InGaZnO4 (amorphous, low density, 5.24 g/cm³), O atom (bonded to 1 In, 1 Ga and 2 Zn; to 2 In and 2 Zn without the defect; 2.44 Å from the defect) at an O vacancy holding two H (charge +2; as one H on metal and a hydroxyl; the missing O was bonded to 2 Ga and 1 Zn; nearest metals Ga at 1.9 Å, Ga at 1.9 Å, Zn at 2.6 Å, In at 3.6 Å and Ga at 3.8 Å) by HSE06 on r2SCAN geometries (remark: such values missed their lab check; a learned potential made the glass) -> NQCC C_Q for ¹⁷O 2.77 MHz